Crystal & Symmetry & Theory & Result \\
\hline
tetragonal RhPtAg & P4/nmm & r2SCAN & mean Bader basin volume V$_{Bader}$ of Rh 13.6 Å3; mean Bader basin volume V$_{Bader}$ of Pt 16.8 Å3; mean Bader basin volume V$_{Bader}$ of Ag 15.6 Å3 \\
orthorhombic Fr$_2$Ni$_3$Se$_4$ & Fmmm & r2SCAN+rVV10 & mean Bader basin volume V$_{Bader}$ of Fr 39.7 Å3; mean Bader basin volume V$_{Bader}$ of Ni 14.9 Å3; mean Bader basin volume V$_{Bader}$ of Se 29.8 Å3 \\
CsNbB2O6 & Pmn21 & r2SCAN & mean Bader basin volume V$_{Bader}$ of Cs 34.7 Å3; mean Bader basin volume V$_{Bader}$ of Nb 9.1 Å3; mean Bader basin volume V$_{Bader}$ of B 1.8 Å3; mean Bader basin volume V$_{Bader}$ of O 16.8 Å3 \\
cubic MgSc$_2$O$_4$ & Fd$\bar{3}$m & r2SCAN & mean Bader basin volume V$_{Bader}$ of Mg 5.6 Å3; mean Bader basin volume V$_{Bader}$ of Sc 8.2 Å3; mean Bader basin volume V$_{Bader}$ of O 15.4 Å3 \\